First-principles data

RPBE on rescaled r²SCAN geometries predicts that a F interstitial in orthorhombic dinickel silicide [Pnma] (most favorable position, F surrounded by 1 Si and 3 Ni atoms, with respect to F in gaseous F2) (remark: not checked against measurements) has a solution energy without ZPE correction of 1.27 eV and a solution energy including r2SCAN zero-point energy of 1.30 eV. r²SCAN predicts that a freestanding (001) thin film (t = 1.19 nm) of orthorhombic platinum silicide [Pnma] (16 atomic layers thick, terminated on each side by Si 0.66 Å above the next Pt plane before relaxation, current in the [100] direction at 300 K) (remark: not checked against measurements) has a ballistic conductance divided by width (G_b/W) of 4.17 G₀/nm, a G_ballistic/A of 0.271 ×10¹⁵ S/m², a ballistic conductance per unit area relative to bulk of 0.594 and a ratio of electrical conductivity to that of the bulk for a common constant relaxation time of 0.439. r²SCAN+rVV10 gives the reaction SiMe3(NMe2) → SiMe3* + NMe2* (SiMe3(NMe2) = (dimethylamino)trimethylsilane) on bare Ru(10-10) (0.92 nm² cell) (remark: r2SCAN+rVV10's magnetism here may be an artefact) a Bader charge of the reacting Ru atom at the transition state of 0.01 e, a Bader charge of the reacting Si atom at the transition state of 2.42 e and a Bader charge of the reacting N atom at the transition state of -1.23 e. HSE06 ΔSCF on r²SCAN geometries gives an In atom (neighbours O at 2.06, 2.10, 2.16, 2.28 and 2.29 Å; H at 1.95 Å; nearest metal Ga at 2.99 Å; 1.95 Å from the defect) at an O vacancy holding one H (charge +1; as H on metal; the missing O was bonded to 3 In and 1 Zn; nearest metals In at 2.1 Å, In at 2.1 Å, In at 2.5 Å, Zn at 2.7 Å and Ga at 3.1 Å) in amorphous InGaZnO4 generated with a cooling rate of 3 K/ps (remark: not checked against measurements; a learned potential made the glass; without the cell's charged background, about 0.2 eV higher per unit of positive charge) an In 3d binding energy relative to the average for indium in the defect-free film of -0.30 eV. optB88-vdW//rev-vdW-DF2 predicts that the surface reaction CO(ads) → C(ads) + O(ads) on Mo(110) with CO preadsorbed at a coverage of 12.5 nm⁻² (cell cross-section 1.12 nm^2) (remark: the same calculation in rev-vdW-DF2 missed its lab check on clean surfaces' barriers; the barrier may be too high, as the path starts above the reactants' lowest state) has an activation barrier relative to the adsorbed reactant of 1.74 eV, an E_TS − E(separately adsorbed products) of 2.26 eV, an E_TS relative to the gas-phase reactant of 0.81 eV and a change in transition-state energy from the clean surface, with both energies relative to the gas of 1.89 eV. ωB97M-V//ωB97X-D3(BJ) gives neutral loss of CF3 on electron ionization of gaseous Te(CF3)Cl (products: TeCl⁺ + CF3 + 2 e⁻) (remark: not checked against measurements) a reaction threshold energy from thermochemistry at 0 K of 10.98 eV. LAK on r²SCAN geometries gives an In atom (neighbours O at 2.11, 2.15, 2.17, 2.23 and 2.25 Å; H at 1.93 Å; nearest metal In at 3.09 Å; 1.93 Å from the defect) at an O vacancy holding one H (charge +1; as H on metal; the missing O was bonded to 2 In and 2 Ga; nearest metals Ga at 2.1 Å, In at 2.2 Å, In at 2.2 Å, Ga at 2.4 Å and In at 3.5 Å) in amorphous indium gallium zinc oxide with an atomic ratio of In:Ga:Zn = 3:2:1 (remark: such values missed their lab check, which had only other elements; a learned potential made the glass) a ¹¹⁵In NMR quadrupolar coupling parameter C_Q of 79 MHz and an EFG asymmetry parameter η of 0.85. HISS predicts that a Cl interstitial next to a substitutional Sb impurity in diamond cubic silicon [Fd-3m] (total spin moment of 0 μB in the +2 charge state and 1 μB in the +1 charge state) (remark: one charge is never the lowest (negative U); the pair isn't bound at some charges) has a mass-weighted atomic displacement between the relaxed +2 and +1 charge states of 2.32 amu^½ Å and a largest atom displacement on changing charge state, +2/+1 of 0.36 Å.